The nearest metal to an H on metal at an O vacancy holding two H (charge 0) in a-InGaZnO4 (cooling rate 270 K/ps) was studied in r2SCAN meta-GGA (remark: such values missed their lab check; a learned potential made the glass; some sites include a lasting rearrangement of the glass), where its size of the quadrupole coupling C_Q of ⁶⁷Zn (mean over 5 sites where that is Zn) equals 19.6 MHz, its size of the quadrupole coupling C_Q of ⁶⁷Zn (lowest of 5 sites where that is Zn) equals 13.4 MHz, its size of the quadrupole coupling C_Q of ⁶⁷Zn (highest of 5 sites where that is Zn) equals 23.1 MHz, its scatter (1σ) of the size of the quadrupole coupling C_Q of ⁶⁷Zn (over 5 sites where that is Zn) equals 3.9 MHz, its size of the quadrupole coupling C_Q of ⁷¹Ga (mean over 8 sites where that is Ga) equals 21.5 MHz and its size of the quadrupole coupling C_Q of ⁷¹Ga (lowest of 8 sites where that is Ga) equals 5.7 MHz.